First-principles data

When Zn₂Sn₃O₈ in C2/m is calculated with PBEsol, the E_form is -1.60 eV per atom.

We ran r2SCAN on ordered Cd₀.₅Hg₀.₅S in P4̄m2 (under +4.5% shear between [110] and [001]) and found that its lowest optical phonon frequency at Γ (imaginary shown as negative) is 31.25 cm-1.

When YSc₆GaN₈ in C2/m is calculated with PET-OMat-S (machine-learned potential), the arithmetic mean of the Voigt and Reuss shear moduli is 130.1 GPa and the modulus of elasticity (Hill average) is 316.1 GPa.

We ran BLYP on Pb₂TiSnO₆ in P4/mmm and found that its hole conductivity effective mass (directional harmonic mean) is 0.510 m₀.

When Ca₃TiCAs₂ in P6̄m2 is calculated with SevenNet-l3i5 (machine-learned potential) (remark: not the ground state), the lowest optical phonon frequency at Γ (imaginary shown as negative) is 65.97 cm-1.

We ran PBEsol on YBO₃ in Pm3̄m and found that its lowest optical phonon frequency at Γ (imaginary shown as negative) is -624.3 cm-1.

We ran PBE on NbSn₂ in Fddd and found that its E_form is -0.14 eV per atom.

When cubic BSb is calculated with HSE06, the computed band gap E_g is 1.31 eV.

When Rb₂Au₂Zr₂PN₃ in Fmm2 (at the lattice parameters of Rb₂Au₂Ti₂PN₃) is calculated with rSCAN, the computed band gap E_g is 0.78 eV.

When BaAg₂S₂ in P3̄m1 is calculated with PBE, the computed band gap E_g is 0.78 eV.

When HfSSe in P3̄m1 (under 2 GPa pressure) is calculated with rev-vdW-DF2, the K_0 is 51 GPa.

We ran PBE on WC-type MoN in P-6m2 and found that its mean ρ_0 × λ over crystal directions is 5.595 10⁻¹⁶ Ω m², its basal-plane ρλ is 6.228 10⁻¹⁶ Ω m², its (ρλ)_c is 4.650 10⁻¹⁶ Ω m², its Voigt-Reuss-Hill Poisson ratio ν_VRH is 0.289, its polycrystalline longitudinal sound velocity is 8.011 km/s and its isotropic aggregate V_S is 4.361 km/s.

When Ni₂Cu₃Al₅ in P4/mmm is calculated with PBE, the V/N is 12.8 Å³/atom.

When Sr₂RuTaO₆ in P4/mmm ((001) in-plane biaxial strain of +1.6%) is calculated with r2SCAN, the strain perpendicular to the (001) plane is -0.656 %.

When Cd₂Zn₃SeTe₄ in Imm2 is calculated with Stillinger-Weber (force field), the K_0 is 51 GPa.

When a two-dimensional crystal of CaI₂ is calculated with PBEsol, the computed minimum direct band gap is 4.370 eV.